NbCo2 in P63/mmc, under biaxial strain of -0.8% in the (0001) plane by r2SCAN -> density of states N(E) averaged over approximately E_F ± 0.4 eV 1.325 states/eV per atom, DOS spin polarization near E_F -10.77 %, largest single-site spin moment (m_max) 1.381 Bohr magnetons
MgCo2AsP in Cm by LDA -> density of states N(E) averaged over approximately E_F ± 0.4 eV 0.554 states/eV per atom
WSi in P4/nmm by r2SCAN-L -> mean atomic volume 14.1 Å^3/atom
Sr2ScAuO6 in Fm-3m, P = 6 GPa by SCAN -> mean atomic volume 12.5 Å^3/atom
Mn5CuGe2 in Amm2, -1% uniaxial strain along [010] by PBEsol -> magnetic moment 1.04 Bohr magnetons per atom
MnPt2Se6 in C2/m, in the ferromagnetic phase by LDA -> computed electronic band gap 0.00 eV
Fe6Co in R-3m by r2SCAN -> mean atomic volume 11.6 Å^3/atom
Cs3AuGe4 in Pmmn, under biaxial strain of +2.4% in the (001) plane by PBEsol -> average electron effective mass 0.92 mₑ
C2H12Ga2N2 in P21/c, P = 8 GPa by PET-OMat-S+D3(BJ) (machine-learned potential) -> mean atomic volume 7.0 Å^3/atom
HfZrSn2S8 in P2/m, +2.25% shear strain between [100] and [010] by SCAN+rVV10 -> computed electronic band gap 0.35 eV
Fe6Ga2N in P4/mmm, under biaxial strain of +1.6% in the (001) plane by PBEsol -> a-axis lattice constant 3.763 Å, c-axis lattice parameter 6.878 Å, ρ_calc 8.331 g/cm³, average nearest-neighbor distance ⟨d_NN⟩ 2.149 Å, shortest bond length from Ga to its first coordination sphere 2.533 Å, longest Ga–neighbour distance in the first coordination sphere 2.664 Å
Hf4CoSe8 in C2/m by PBEsol -> mean atomic volume 21.2 Å^3/atom
TcCl6 in P-31m by r2SCAN+rVV10 -> magnetic moment 0.14 Bohr magnetons per atom
Cr3In in Pm-3n by r2SCAN -> formation enthalpy 0.64 eV/atom
Mg2La3In in Cmmm by r2SCAN -> density of states N(E) averaged over approximately E_F ± 0.2 eV 1.007 states/eV per atom
C24H20Si in P-421c, under biaxial strain of -0.5% in the (110) plane by r2SCAN+D3(BJ)-ATM -> computed direct band gap 4.371 eV
MgLa2FeO6 in C2/m by PBEsol+SOC -> density of states N(E) averaged over approximately E_F ± 0.2 eV 0.540 states/eV per atom, largest single-site spin moment (m_max) 1.676 Bohr magnetons, maximum absolute m_orb over all atomic sites 0.074 Bohr magnetons
Ba2CuSi2O7 in P-421m, P = 2 GPa by PBEsol -> largest single-site spin moment (m_max) 0.616 Bohr magnetons
hafnium(III) nitride in P63/mmc, initialized in the NiAs-type phase by r2SCAN -> bulk modulus K 257 GPa [measured: HfN (rock salt, Fm-3m): bulk modulus 306 GPa]
Ta2WMoSe8 in P-6m2, +0.8% uniaxial strain along [11-20] by HSE06+D3(BJ) -> density of states N(E) averaged over approximately E_F ± 0.4 eV 0.269 states/eV per atom
GeSiO4 in Fdd2, ε_[001] = +1.5%, uniaxial by MS0 -> average electron effective mass 0.49 mₑ
Ga7AlAs2Sb6 in Pm, (001) in-plane biaxial strain of +2.4%, no out-of-plane cell relaxation by HSE06 -> computed electronic band gap 0.16 eV
epsilon1-tricopper germanide by r2SCAN -> density of states N(E) averaged over approximately E_F ± 0.4 eV 0.260 states/eV per atom
Ni2Ag2In5Bi in P3m1 by LDA -> density of states N(E) averaged over approximately E_F ± 0.2 eV 0.479 states/eV per atom